Relaxed structures from a DFT study of interstitial Be at the perfect basal screw dislocation in GaN (P63mc)

They can include metastable forms and reference structures, such as a clean host or a free molecule. Learned potentials proposed many of the starting structures, and made any amorphous part.

The defect in the perfect supercell (BeGa288N288, charge +1), relaxed in r2SCAN:
577
Lattice="16.5425 -15.5511 0 16.5425 15.5511 0 0 0 12.7345" pbc="T T T"
N 14.711 -11.012 0.002
N 20.218 -10.991 0
Ga 12.867 -10.37 0
N 12.871 -8.419 0
N 18.381 -8.404 -0.001
Ga 9.197 -7.786 -0.001
Ga 14.704 -7.769 0
N 9.196 -5.831 -0.001
N 14.707 -5.821 0
N 20.219 -5.817 -0.001
N 25.731 -5.825 0
Ga 12.869 -5.186 -0.001
Ga 18.381 -5.178 -0.001
Ga 23.893 -5.183 -0.001
N 7.357 -3.242 -0.001
N 12.868 -3.234 -0.001
N 18.381 -3.228 0
N 23.895 -3.232 0
N 29.408 -3.238 -0.001
Ga 14.707 -2.593 -0.001
Ga 20.219 -2.59 0
Ga 25.731 -2.596 0
N 31.279 -0.651 0.007
N 14.705 -0.641 -0.001
N 20.22 -0.639 0
N 25.737 -0.644 0.001
Ga 18.381 -0.002 0
Ga 23.896 -0.004 0
Ga 29.413 -0.007 0.004
N 7.354 1.95 0
N 12.864 1.948 -0.001
N 23.899 1.949 0
N 29.42 1.944 0.001
N 18.381 1.951 0
Ga 14.704 2.585 -0.001
Ga 20.22 2.585 0
Ga 25.735 2.585 0
N 9.188 4.542 -0.001
N 14.701 4.539 0
N 20.219 4.541 0
N 25.738 4.538 0
Ga 12.863 5.176 -0.001
Ga 18.38 5.171 -0.001
Ga 23.899 5.173 -0.001
N 12.861 7.13 -0.001
N 18.38 7.13 -0.001
Ga 9.19 7.775 -0.001
N 3.589 -0.667 0.15
N 15.647 -13.62 1.591
Ga 17.453 -12.92 1.591
N 11.953 -11.014 1.592
N 17.464 -10.99 1.592
Ga 15.619 -10.354 1.592
Ga 21.142 -10.347 1.592
N 10.115 -8.422 1.591
N 15.624 -8.409 1.591
N 21.137 -8.405 1.591
Ga 11.951 -7.78 1.591
Ga 17.461 -7.764 1.592
Ga 22.977 -7.769 1.591
N 6.443 -5.837 1.592
N 11.952 -5.828 1.592
N 17.462 -5.817 1.592
N 22.975 -5.821 1.592
Ga 10.116 -5.194 1.592
Ga 15.624 -5.18 1.592
Ga 21.138 -5.179 1.592
Ga 26.648 -5.188 1.592
N 4.605 -3.258 1.591
N 10.113 -3.239 1.591
N 15.624 -3.229 1.591
N 21.138 -3.229 1.591
N 26.652 -3.235 1.592
Ga 6.453 -2.62 1.591
Ga 11.954 -2.597 1.591
Ga 17.462 -2.591 1.591
Ga 22.975 -2.593 1.592
Ga 28.486 -2.601 1.592
Be 2.759 -0.893 1.592
N 1.095 -0.667 1.592
N 6.494 -0.656 1.592
N 11.952 -0.644 1.592
N 17.462 -0.639 1.592
N 22.978 -0.64 1.592
N 28.5 -0.647 1.592
Ga 10.123 -0.004 1.592
Ga 15.624 -0.003 1.592
Ga 21.139 -0.003 1.592
Ga 26.654 -0.006 1.592
Ga 32.173 -0.008 1.592
Ga 4.788 0.12 1.592
N 10.108 1.947 1.591
N 15.622 1.95 1.591
N 26.659 1.946 1.591
N 4.613 2.005 1.591
N 21.14 1.951 1.591
Ga 6.473 2.636 1.591
Ga 11.95 2.587 1.591
Ga 17.461 2.585 1.592
Ga 22.978 2.585 1.592
Ga 28.492 2.587 1.592
N 11.943 4.539 1.592
N 17.46 4.541 1.592
N 22.979 4.54 1.592
N 6.438 4.566 1.592
Ga 10.109 5.182 1.592
Ga 15.62 5.172 1.592
Ga 21.14 5.171 1.592
Ga 26.655 5.176 1.592
N 10.105 7.133 1.591
N 15.618 7.129 1.592
N 21.141 7.13 1.591
Ga 11.944 7.768 1.592
Ga 17.457 7.752 1.592
Ga 22.984 7.755 1.591
N 11.944 9.723 1.592
N 17.456 9.717 1.592
Ga 15.608 10.334 1.592
Ga 21.15 10.319 1.591
N 15.61 12.307 1.591
Ga 17.434 12.847 1.591
N 3.589 -0.667 3.033
N 18.371 -13.545 3.2
Ga 14.705 -12.96 3.186
N 14.711 -11.012 3.181
N 20.218 -10.991 3.183
Ga 12.867 -10.37 3.183
Ga 18.378 -10.345 3.187
N 12.87 -8.419 3.183
N 18.381 -8.404 3.184
N 23.893 -8.411 3.186
Ga 9.197 -7.786 3.184
Ga 14.704 -7.769 3.184
Ga 20.219 -7.764 3.185
N 9.196 -5.831 3.184
N 14.707 -5.821 3.184
N 20.219 -5.817 3.184
N 25.731 -5.825 3.184
Ga 7.362 -5.202 3.185
Ga 12.869 -5.186 3.184
Ga 18.381 -5.178 3.184
Ga 23.893 -5.183 3.184
N 7.357 -3.242 3.184
N 12.868 -3.234 3.184
N 18.381 -3.228 3.184
N 23.895 -3.232 3.183
N 29.408 -3.238 3.184
Ga 3.689 -2.704 3.205
Ga 9.203 -2.605 3.185
Ga 14.707 -2.593 3.184
Ga 20.219 -2.59 3.183
Ga 25.731 -2.596 3.183
N 31.279 -0.651 3.176
N 9.205 -0.649 3.187
N 14.705 -0.641 3.184
N 20.22 -0.639 3.183
N 25.737 -0.644 3.182
Ga 7.394 0.002 3.199
Ga 12.87 -0.005 3.185
Ga 18.381 -0.002 3.184
Ga 23.896 -0.004 3.183
Ga 29.413 -0.007 3.179
N 7.354 1.95 3.182
N 12.864 1.948 3.184
N 23.899 1.949 3.183
N 29.42 1.944 3.182
N 18.381 1.951 3.183
Ga 3.68 2.63 3.191
Ga 9.201 2.593 3.186
Ga 14.704 2.585 3.184
Ga 20.22 2.585 3.184
Ga 25.735 2.585 3.183
N 9.188 4.542 3.184
N 14.701 4.539 3.184
N 20.219 4.541 3.184
N 25.738 4.538 3.183
Ga 7.357 5.194 3.19
Ga 12.863 5.176 3.184
Ga 18.38 5.171 3.184
Ga 23.899 5.173 3.184
N 12.861 7.13 3.184
N 18.38 7.13 3.184
N 23.9 7.128 3.184
Ga 9.19 7.775 3.184
Ga 14.698 7.759 3.185
Ga 20.221 7.752 3.186
N 14.699 9.718 3.186
N 20.221 9.718 3.187
Ga 18.374 10.319 3.192
Ga 12.858 10.356 3.185
N 18.376 12.292 3.191
Ga 14.695 12.941 3.193
Ga 1.741 0.12 3.346
N 15.624 -13.601 4.779
Ga 17.44 -12.913 4.806
N 11.953 -11.013 4.774
N 17.459 -10.984 4.781
Ga 15.615 -10.354 4.777
Ga 21.14 -10.354 4.78
N 10.114 -8.421 4.776
N 15.623 -8.409 4.775
N 21.136 -8.41 4.776
Ga 11.951 -7.78 4.775
Ga 17.46 -7.766 4.777
Ga 22.975 -7.77 4.777
N 6.438 -5.832 4.776
N 11.951 -5.827 4.775
N 17.462 -5.819 4.776
N 22.975 -5.821 4.776
Ga 10.116 -5.193 4.777
Ga 15.624 -5.181 4.776
Ga 21.138 -5.179 4.776
Ga 26.647 -5.189 4.776
N 4.601 -3.244 4.787
N 10.112 -3.239 4.777
N 15.624 -3.23 4.776
N 21.138 -3.229 4.775
N 26.651 -3.236 4.775
Ga 6.447 -2.61 4.775
Ga 11.953 -2.598 4.776
Ga 17.462 -2.591 4.776
Ga 22.975 -2.593 4.775
Ga 28.484 -2.601 4.777
N 0.887 -0.657 4.823
N 6.41 -0.651 4.753
N 11.95 -0.645 4.778
N 17.462 -0.639 4.776
N 22.978 -0.641 4.774
N 28.499 -0.646 4.769
Ga 4.59 -0.009 4.77
Ga 10.12 -0.006 4.782
Ga 15.624 -0.003 4.776
Ga 21.139 -0.003 4.775
Ga 26.653 -0.006 4.773
Ga 32.13 0.002 4.8
N 4.581 1.93 4.758
N 10.107 1.946 4.777
N 15.622 1.949 4.776
N 26.657 1.947 4.774
N 21.14 1.95 4.775
Ga 6.434 2.59 4.773
Ga 11.949 2.587 4.777
Ga 17.461 2.585 4.776
Ga 22.978 2.585 4.775
Ga 28.491 2.587 4.774
N 6.427 4.537 4.774
N 11.943 4.538 4.776
N 17.46 4.54 4.776
N 22.979 4.539 4.775
Ga 10.108 5.18 4.778
Ga 15.62 5.172 4.776
Ga 21.14 5.172 4.776
Ga 26.655 5.177 4.775
N 10.105 7.131 4.776
N 15.619 7.127 4.776
N 21.141 7.129 4.777
Ga 11.943 7.767 4.776
Ga 17.456 7.754 4.779
Ga 22.982 7.759 4.776
N 11.943 9.721 4.776
N 17.455 9.713 4.781
Ga 15.615 10.347 4.779
Ga 21.145 10.333 4.785
N 15.62 12.307 4.778
Ga 17.45 12.929 4.787
N 3.663 -0.651 6.346
N 18.376 -13.601 6.368
Ga 14.693 -12.955 6.372
N 14.706 -11.007 6.368
N 20.218 -11.013 6.364
Ga 12.864 -10.368 6.368
Ga 18.383 -10.352 6.373
N 12.869 -8.418 6.367
N 18.382 -8.408 6.368
N 23.89 -8.42 6.367
Ga 9.195 -7.785 6.367
Ga 14.704 -7.771 6.368
Ga 20.219 -7.767 6.369
N 9.194 -5.83 6.367
N 14.706 -5.822 6.368
N 20.219 -5.819 6.368
N 25.729 -5.828 6.367
Ga 7.359 -5.197 6.369
Ga 12.869 -5.186 6.368
Ga 18.381 -5.179 6.367
Ga 23.893 -5.184 6.368
N 7.352 -3.239 6.367
N 12.867 -3.234 6.368
N 18.382 -3.229 6.367
N 23.894 -3.233 6.367
N 29.404 -3.241 6.368
Ga 3.669 -2.612 6.375
Ga 9.195 -2.601 6.367
Ga 14.706 -2.593 6.368
Ga 20.219 -2.591 6.367
Ga 25.73 -2.597 6.367
N 31.233 -0.651 6.375
N 9.177 -0.647 6.363
N 14.704 -0.641 6.368
N 20.221 -0.639 6.367
N 25.736 -0.644 6.364
Ga 1.828 0.003 6.397
Ga 7.345 -0.008 6.366
Ga 12.868 -0.005 6.37
Ga 18.382 -0.003 6.367
Ga 23.895 -0.004 6.366
Ga 29.393 -0.005 6.371
N 7.341 1.942 6.364
N 12.863 1.947 6.369
N 23.898 1.949 6.366
N 29.408 1.946 6.368
N 18.381 1.95 6.367
Ga 3.671 2.591 6.368
Ga 9.187 2.586 6.367
Ga 14.703 2.585 6.368
Ga 20.22 2.585 6.367
Ga 25.734 2.586 6.366
N 9.184 4.537 6.367
N 14.7 4.538 6.368
N 20.22 4.539 6.367
N 25.737 4.539 6.366
Ga 7.35 5.181 6.368
Ga 12.863 5.175 6.368
Ga 18.381 5.171 6.368
Ga 23.898 5.174 6.367
N 12.861 7.129 6.367
N 18.381 7.127 6.368
N 23.899 7.129 6.368
Ga 9.187 7.771 6.367
Ga 14.698 7.762 6.368
Ga 20.219 7.757 6.369
N 14.698 9.718 6.368
N 20.217 9.717 6.37
Ga 18.378 10.345 6.37
Ga 12.858 10.355 6.368
N 18.378 12.306 6.368
Ga 14.692 12.944 6.372
N 15.622 -13.603 7.959
Ga 17.453 -12.95 7.959
N 11.95 -11.011 7.959
N 17.462 -11.004 7.959
Ga 15.621 -10.36 7.959
Ga 21.138 -10.367 7.959
N 10.113 -8.42 7.959
N 15.625 -8.413 7.959
N 21.135 -8.418 7.959
Ga 11.949 -7.779 7.959
Ga 17.461 -7.766 7.959
Ga 22.974 -7.776 7.959
N 6.435 -5.83 7.959
N 11.95 -5.827 7.959
N 17.462 -5.819 7.959
N 22.974 -5.825 7.959
Ga 10.114 -5.192 7.959
Ga 15.625 -5.181 7.959
Ga 21.138 -5.18 7.959
Ga 26.646 -5.191 7.959
N 4.593 -3.239 7.959
N 10.109 -3.236 7.959
N 15.625 -3.23 7.959
N 21.138 -3.23 7.959
N 26.648 -3.238 7.959
Ga 6.436 -2.606 7.959
Ga 11.95 -2.597 7.959
Ga 17.463 -2.591 7.959
Ga 22.976 -2.593 7.959
Ga 28.481 -2.602 7.959
N 0.907 -0.654 7.959
N 6.422 -0.651 7.959
N 11.939 -0.644 7.959
N 17.463 -0.64 7.959
N 22.979 -0.641 7.959
N 28.482 -0.648 7.959
Ga 4.594 -0.008 7.959
Ga 10.102 -0.007 7.959
Ga 15.625 -0.004 7.959
Ga 21.14 -0.003 7.959
Ga 26.644 -0.005 7.959
Ga 32.151 -0.003 7.959
N 4.587 1.94 7.959
N 10.1 1.945 7.959
N 15.622 1.949 7.959
N 21.14 1.95 7.959
N 26.652 1.947 7.959
Ga 6.43 2.588 7.959
Ga 11.943 2.585 7.959
Ga 17.461 2.584 7.959
Ga 22.978 2.585 7.959
Ga 28.484 2.589 7.959
N 6.429 4.536 7.959
N 11.941 4.537 7.959
N 17.46 4.538 7.959
N 22.979 4.539 7.959
Ga 10.105 5.177 7.959
Ga 15.621 5.173 7.959
Ga 21.14 5.172 7.959
Ga 26.653 5.178 7.959
N 10.103 7.129 7.959
N 15.62 7.128 7.959
N 21.141 7.128 7.959
Ga 11.941 7.766 7.959
Ga 17.458 7.759 7.959
Ga 22.98 7.763 7.959
N 11.942 9.72 7.959
N 17.457 9.717 7.959
Ga 21.141 10.35 7.959
Ga 15.617 10.35 7.959
N 15.619 12.308 7.959
Ga 17.451 12.939 7.959
N 18.376 -13.601 9.55
Ga 14.693 -12.955 9.545
Ga 18.383 -10.352 9.545
N 18.382 -8.408 9.549
Ga 14.704 -7.771 9.549
Ga 20.219 -7.767 9.549
Ga 7.359 -5.197 9.549
Ga 23.893 -5.184 9.55
N 12.867 -3.234 9.549
Ga 3.669 -2.612 9.542
Ga 14.706 -2.593 9.55
N 31.233 -0.651 9.543
N 14.704 -0.641 9.55
Ga 1.828 0.002 9.521
Ga 12.868 -0.005 9.548
Ga 29.393 -0.005 9.546
N 12.863 1.947 9.549
N 29.408 1.946 9.55
Ga 3.671 2.591 9.55
Ga 14.703 2.585 9.55
Ga 7.35 5.181 9.55
Ga 12.863 5.175 9.55
Ga 18.381 5.171 9.55
N 18.381 7.127 9.549
N 23.899 7.129 9.55
Ga 14.698 7.762 9.549
Ga 20.219 7.757 9.549
N 14.698 9.718 9.55
N 20.217 9.717 9.548
Ga 18.378 10.345 9.547
Ga 12.858 10.355 9.55
N 18.378 12.306 9.549
Ga 14.692 12.944 9.546
N 14.706 -11.007 9.55
N 20.218 -11.013 9.553
Ga 12.864 -10.368 9.55
N 12.869 -8.418 9.55
N 23.89 -8.42 9.551
Ga 9.195 -7.785 9.55
N 9.194 -5.83 9.55
N 14.706 -5.822 9.55
N 20.219 -5.819 9.55
N 25.729 -5.828 9.551
Ga 12.869 -5.186 9.55
Ga 18.381 -5.179 9.55
N 7.352 -3.239 9.55
N 18.382 -3.229 9.55
N 23.894 -3.233 9.551
N 29.404 -3.241 9.55
Ga 9.195 -2.601 9.55
Ga 20.219 -2.591 9.55
Ga 25.73 -2.597 9.551
N 3.663 -0.651 9.572
N 9.177 -0.647 9.555
N 20.221 -0.639 9.551
N 25.736 -0.644 9.554
Ga 7.344 -0.008 9.552
Ga 18.382 -0.003 9.551
Ga 23.895 -0.004 9.552
N 7.341 1.942 9.554
N 23.898 1.949 9.551
N 18.381 1.95 9.551
Ga 9.187 2.586 9.551
Ga 20.22 2.585 9.55
Ga 25.734 2.586 9.552
N 9.184 4.537 9.551
N 14.7 4.538 9.55
N 20.22 4.539 9.55
N 25.737 4.539 9.551
Ga 23.898 5.174 9.55
N 12.861 7.129 9.55
Ga 9.187 7.771 9.55
N 15.624 -13.601 11.138
Ga 17.44 -12.913 11.111
N 11.953 -11.013 11.144
N 17.459 -10.984 11.137
Ga 15.615 -10.354 11.141
Ga 21.14 -10.354 11.138
N 10.114 -8.421 11.142
N 15.623 -8.409 11.142
N 21.136 -8.41 11.141
Ga 11.951 -7.78 11.142
Ga 17.46 -7.766 11.14
Ga 22.975 -7.77 11.14
N 6.438 -5.833 11.142
N 11.951 -5.827 11.142
N 17.462 -5.819 11.142
N 22.975 -5.821 11.142
Ga 10.116 -5.193 11.141
Ga 15.624 -5.181 11.142
Ga 21.138 -5.179 11.142
Ga 26.647 -5.189 11.142
N 4.602 -3.244 11.131
N 10.112 -3.239 11.14
N 15.624 -3.23 11.142
N 21.138 -3.229 11.142
N 26.651 -3.236 11.143
Ga 6.447 -2.61 11.142
Ga 11.953 -2.598 11.141
Ga 17.462 -2.591 11.142
Ga 22.975 -2.593 11.143
Ga 28.484 -2.601 11.141
N 0.887 -0.657 11.095
N 11.95 -0.645 11.14
N 17.462 -0.639 11.142
N 22.978 -0.641 11.143
N 28.499 -0.646 11.148
Ga 4.59 -0.01 11.148
Ga 10.12 -0.006 11.136
Ga 15.624 -0.003 11.141
Ga 21.139 -0.003 11.143
Ga 26.653 -0.006 11.145
Ga 32.13 0.002 11.118
N 10.107 1.946 11.14
N 15.622 1.949 11.142
N 26.657 1.947 11.144
N 21.14 1.95 11.143
Ga 6.434 2.59 11.144
Ga 11.949 2.587 11.14
Ga 17.461 2.585 11.142
Ga 22.978 2.585 11.143
Ga 28.491 2.587 11.143
N 6.427 4.537 11.144
N 11.943 4.538 11.142
N 17.46 4.54 11.142
N 22.979 4.539 11.142
Ga 10.108 5.18 11.14
Ga 15.62 5.172 11.142
Ga 21.14 5.172 11.142
Ga 26.655 5.177 11.143
N 10.105 7.131 11.142
N 15.619 7.127 11.141
N 21.141 7.129 11.141
Ga 11.943 7.767 11.141
Ga 17.456 7.754 11.138
Ga 22.982 7.759 11.141
N 11.943 9.721 11.142
N 17.455 9.713 11.137
Ga 15.615 10.347 11.139
Ga 21.145 10.333 11.133
N 15.62 12.307 11.14
Ga 17.45 12.929 11.13
N 6.41 -0.651 11.165
N 4.581 1.929 11.159
Ga 1.741 0.12 12.572
N 18.371 -13.546 12.718
Ga 14.705 -12.96 12.732
Ga 18.378 -10.345 12.731
N 23.893 -8.411 12.732
Ga 20.219 -7.764 12.733
Ga 7.362 -5.202 12.732
Ga 3.689 -2.705 12.712
Ga 9.203 -2.605 12.733
N 9.205 -0.649 12.73
Ga 7.394 0.001 12.719
Ga 12.87 -0.005 12.733
Ga 3.68 2.63 12.727
Ga 9.201 2.593 12.731
Ga 7.357 5.194 12.728
N 23.9 7.128 12.733
Ga 14.698 7.759 12.732
Ga 20.221 7.752 12.732
N 14.699 9.718 12.732
N 20.221 9.717 12.731
Ga 18.374 10.319 12.726
Ga 12.858 10.356 12.733
N 18.376 12.292 12.727
Ga 14.695 12.941 12.725
